Computed values

We ran r2SCAN on YCoP in No. 194 and found that its resistivity times mean free path along worst axis is 60.5 ×10⁻¹⁶ Ω m².
We ran r2SCAN+U on MgCoO₂ in No. 11 and found that its theoretical band gap is 2.97 eV.
We ran HSE06 on K₃Mg₂US₆ in No. 12 and found that its theoretical band gap is 2.82 eV.
When Na₃RhCl₆ in No. 163 is calculated with r2SCAN, the r2SCAN gap without the coupling is 2.23 eV.
When ordered ScPt₂Ga₀.₅Al₀.₅ in No. 123 is calculated with r2SCAN, the mean Bader basin volume (Sc) is 9.3 Å³, the mean Bader basin volume (Pt) is 22.6 Å³, the mean Bader basin volume (Ga) is 12.7 Å³ and the mean Bader basin volume (Al) is 6.6 Å³.
When low-temperature tetragonal (LTT) Nd₂NiO₄ is calculated with r2SCAN+U, the energy of formation is -2.97 eV per atom.
We ran r2SCAN+rVV10 on Fr₂KYbI₆ in No. 225 and found that its energy above hull is 35 meV/atom, its density is 4.86 g/cm³ and its formation energy with spin-orbit coupling is -1.588 eV/atom.
We ran r2SCAN on Pt₅Ge in No. 2 and found that its volume is 15.4 Å³ per atom.